| Compound | Space group | Case | Theory | Remark | Result |
|---|---|---|---|---|---|
| Bi3In3S8 | R-3m | (0001) surface | r2SCAN+rVV10 | - | electron work function 4.85 eV |
| FeAlGe (iron aluminum germanide) | I4mm | - | r2SCAN | - | ρ 6.57 g/cc; formation energy ΔEcp relative to the most competing phases 122 meV atom⁻¹; cohesive energy Ec 4.09 eV/atom; electronic DOS g(EF) 0.23 per eV per atom |
| LaPd2Si2 (lanthanum palladium silicide) | I4/mmm | - | r2SCAN | - | average formation energy E_f for a vacancy set 1.68 eV |
| Ti2GeN | P63/mmc | (10-10) surface | r2SCAN | - | electron work function 3.57 eV |
| Be2C (beryllium carbide) | Fm-3m | - | derived from r2SCAN, and from the RPA on the lowest face (on RPBE's orbitals, with r2SCAN's relaxation) | - | Griffith critical stress intensity factor from the random-phase approximation 1.30 MPa √m |
| Na2B2Se7 | C2/c | - | r2SCAN | - | modulus of rigidity 10 GPa; elastic modulus 26 GPa |
| CsSbI4(111) | C2/c | - | r2SCAN+rVV10 | perhaps lowered by a distortion | γ_surf 0.19 J m⁻² |
| WGe2 | I4/mmm | (001) surface | PET-MAD | - | non-dissociative H2O adsorption energy for structures optimised and evaluated with a machine-learning interatomic potential -0.15 eV |